First-principles data

Rh$_{2}$Pt (space group Pnma, No. 62), dilute Ge impurity | r2SCAN | Rh-site substitutional solution enthalpy of Ge -0.75 eV | E$_{sol}$(Ge_Rh) at the solubility limit 0.71 eV | change in supercell volume on replacing one rhodium atom with germanium 0.6 Å3 | Ge_Rh–vacancy binding energy 0.23 eV